Co2Pt5Ni5 (space group C2/m, monoclinic), Ag atom occupying a Pt lattice site (next to 8 Ni and 4 Pt), 1 in 15 by PBEsol => electronic density of states near the Fermi level (within about 0.4 eV) 1.285 states/eV per atom, near-E_F spin polarization -40.04 %, total magnetic moment per cell 24.91 Bohr magnetons, highest spin moment of any atom 1.895 Bohr magnetons
ZrPtSe2Te2 (space group P-3m1), neutral Se vacancy, 24-atom cell by mBEEF => electronic density of states near the Fermi level (within about 0.4 eV) 0.356 states/eV per atom
ZnB2CrO6 (space group R-3, rhombohedral), neutral Zn on the Cr site, 40-atom cell by HSE06 => electronic density of states near the Fermi level (within about 0.4 eV) 0.107 states/eV per atom, near-E_F spin polarization 98.31 %, total magnetic moment per cell 4 Bohr magnetons, highest spin moment of any atom 1.803 Bohr magnetons
orthorhombic LaYbO3 (space group Pnma, orthorhombic), neutral Li at an interstitial site, 40-atom cell by PBEsol (remark: doubtful) => electronic density of states near the Fermi level (within about 0.4 eV) 2.723 states/eV per atom
Ca3Pt2In3 (space group P31m, trigonal) by LDA => electronic density of states near the Fermi level (within about 0.4 eV) 0.560 states/eV per atom
Cr3WMo2C6 (space group P3m1, trigonal) by HSE03 => electronic density of states near the Fermi level (within about 0.4 eV) 0.223 states/eV per atom
Ba2ZnSi3 (space group Fmmm, orthorhombic), neutral Ba-site vacancy (next to 8 Si and 4 Zn), 24-atom cell by r2SCAN+SOC => electronic density of states near the Fermi level (within about 0.4 eV) 0.299 states/eV per atom
Ni2AuIn2 (space group P3m1, trigonal) by TM => electronic density of states near the Fermi level (within about 0.4 eV) 0.572 states/eV per atom
Ru7Ir5 (space group P3m1), Pd substituting for Ru (site 3 of 7), 14.3% Pd by HSE06 => electronic density of states near the Fermi level (within about 0.4 eV) 0.726 states/eV per atom
HfAu2In (space group Fm-3m) by PBEsol => electronic density of states near the Fermi level (within about 0.4 eV) 0.314 states/eV per atom
Sc4BBi2 (space group I4/mmm, tetragonal), Si atom occupying a Bi lattice site, 1 in 10 by N12 => electronic density of states near the Fermi level (within about 0.4 eV) 0.603 states/eV per atom
Zr4Ga2Se3S5 (space group Cm, monoclinic) by BLYP => electronic density of states near the Fermi level (within about 0.4 eV) 0.339 states/eV per atom